Q: What does r2SCAN+rVV10 give for RbCoO2 (Cmcm)?
A: The bulk modulus is 40 GPa.

Task: estimate the r2SCAN meta-GGA result for GdBi2O4F (P2/m).
Answer: volume 15.8 Å³/atom